Calculated properties

1. C (space group Fd3̄m, cubic), aluminum on a lattice site, charge 0, spin 1/2, about C3v symmetry, nucleus: Al with 4 C at 1.77 to 1.84 Å, part of the defect, 1.84 Å from the atom with the most spin: HSE06 (remark: the isotropic part lacks core polarization) principal ²⁷Al hyperfine value (smallest in size) 5.12 MHz, principal ²⁷Al hyperfine value (middle in size) -67.9 MHz, principal ²⁷Al hyperfine value (largest in size) -67.9 MHz
2. perovskite LaScO3, (111) film at -2% biaxial strain, space group P21/c: DD-PBE0 on r2SCAN+rVV10 geometries (remark: not checked against measurements) theoretical band gap 6.0 eV
3. bare Ru(0001), C atom (in CH3; bonded to 3 H, and to 3 Ru of the surface) of reacted Pt(MeCp)Me3 (split into C2H6Pt (on Ru), C6H7 (on Ru) and CH3 (on Ru)), coverage 0.99 per nm²: r2SCAN ΔSCF on r2SCAN+rVV10 geometries (remark: its lab check passed, but had no case like this; other products may be lower) core-level C 1s binding energy (from the Fermi level, calibrated to one measured line) 284.21 eV
4. reaction C2* → 2 C* on Si-terminated hexagonal MoSi2(10-11): rev-vdW-DF2 (remark: not checked against measurements) reaction energy (each species adsorbed separately) -0.60 eV